Calculated properties

| Formula | Space group | System | Functional | Remark | Result |
|---|---|---|---|---|---|
| W3Se4Te2 | P-3m1 | on the lattice of Zr3Se4Te2 | r2SCAN meta-GGA | - | N(E) within ~0.2 eV of EF 0.536 states/eV per atom |
| ε-Fe | - | - | r²SCAN+rVV10 | - | N(E) within ~0.2 eV of EF 1.158 states/eV per atom; average vF 3.833 10⁵ m/s |
| MnAu₅ | P6̄2m | shear strain of +6.75% between the [0001] and [11̄00] directions | vdW-DF-cx | - | N(E) within ~0.2 eV of EF 0.441 states/eV per atom; spin polarization near the Fermi level -31.63 %; maximum local spin moment 3.935 μB; strain energy 8.054 meV atom⁻¹; shear component of the stress tensor 2.034 GPa |
| 2H-NbS2 | P63/mmc | -1.2% biaxial strain in the (0001) plane | r²SCAN+D3(BJ) | - | N(E) within ~0.2 eV of EF 0.841 states/eV per atom; strain energy 4.283 meV atom⁻¹; average in-plane stress (σxx + σyy)/2 (tensile > 0) -3.220 GPa |
| C40 TaGe₂ | - | at a pressure of 15 GPa | HSE06 hybrid DFT | - | N(E) within ~0.2 eV of EF 0.298 states/eV per atom |
| Ba₂CuAuO₄ | P4/mmm | under biaxial strain of -2% in the (100) plane | DFT (PBEsol) | - | N(E) within ~0.2 eV of EF 0.645 states/eV per atom; spin polarization near the Fermi level -20.83 %; maximum local spin moment 0.120 μB; strain energy 6.196 meV atom⁻¹; average in-plane stress (σxx + σyy)/2 (tensile > 0) -3.047 GPa |
| Cu₃Ga | Pm3̄m | - | DFT (PBEsol) | - | N(E) within ~0.2 eV of EF 0.289 states/eV per atom; average vF 10.78 10⁵ m/s |
| VAu₂ | Immm | - | PBEsol+SOC | not the ground state | N(E) within ~0.2 eV of EF 1.099 states/eV per atom; maximum local spin moment 1.478 μB; largest orbital moment magnitude on any atom 0.082 μB |
| TaSiGe | P3₂12 | - | DFT-LDA | - | N(E) within ~0.2 eV of EF 0.356 states/eV per atom |
| WTaGeSi₃ | Cm | - | r²SCAN+SOC | - | N(E) within ~0.2 eV of EF 0.220 states/eV per atom |
| Hg₂Al | P2₁/m | - | HSE06 hybrid DFT | doubtful: it relaxed to a cell whose proportions differ from the given one's by over 8% | N(E) within ~0.2 eV of EF 0.292 states/eV per atom |
| TaSiAs | P4/nmm | - | r²SCAN+SOC | - | N(E) within ~0.2 eV of EF 0.224 states/eV per atom |
| V₆ZnSb | Pm3̄ | - | WC | - | N(E) within ~0.2 eV of EF 1.751 states/eV per atom |
| YCuMnGe₂ | I4̄m2 | uniaxial strain ∥ [110]: +0.75% | r²SCAN+rVV10 | - | N(E) within ~0.2 eV of EF 0.398 states/eV per atom; spin polarization near the Fermi level -36.15 %; maximum local spin moment 3.626 μB; strain energy 0.406 meV atom⁻¹; σ (uniaxial, tension positive) 1.016 GPa |
| CoPtGeSi | Pmc2₁ | - | TPSS | - | N(E) within ~0.2 eV of EF 0.227 states/eV per atom |
| TiMg₂ | P6/mmm | - | optB86b-vdW+SOC | - | N(E) within ~0.2 eV of EF 1.361 states/eV per atom |
| CdNiOS | P4/nmm | - | WC | - | N(E) within ~0.2 eV of EF 0.489 states/eV per atom |
| Ta₃Pd | Pm3̄n | - | HISS+SOC | - | N(E) within ~0.2 eV of EF 0.751 states/eV per atom |
| Mg₃Pt₂PdGa₃ | P6̄2m | - | HSE06 hybrid DFT | doubtful | N(E) within ~0.2 eV of EF 0.248 states/eV per atom |
| Ti₃Mo₂Pt | P4/mmm | at a pressure of 6 GPa | DFT (PBEsol) | - | N(E) within ~0.2 eV of EF 0.958 states/eV per atom |
| CaLaGa4 | Imm2 | - | DFT (PBEsol) | - | N(E) within ~0.2 eV of EF 0.509 states/eV per atom; arithmetic mean of the Voigt and Reuss shear moduli 35.35 GPa; VRH Young's modulus 89.15 GPa; νH 0.261; longitudinal sound speed in the polycrystalline material 4.299 km s⁻¹; polycrystalline shear wave velocity 2.445 km s⁻¹ |
| Nb6RuSn | Pm-3 | - | HSE06 hybrid DFT | - | N(E) within ~0.2 eV of EF 0.540 states/eV per atom |
| VPt₃Zn₂ | P4/mmm | - | r²SCAN+D3(BJ)-ATM | - | N(E) within ~0.2 eV of EF 0.498 states/eV per atom |
| LaRhP | I41md | - | r²SCAN+rVV10 | - | N(E) within ~0.2 eV of EF 0.522 states/eV per atom |